First-principles data

formula & system & method & remark & electric quadrupole interaction constant C_Q(⁶⁷Zn) [MHz] \\
\hline
amorphous InGaZnO4 of low density (4.75 g/cm³) & Zn atom (bonded to 4 O at 1.91 to 2.00 Å), defect-free, quenched sample 1 & r2SCAN with semicore states & such values missed their lab check; a learned potential made the glass & -14.3 \\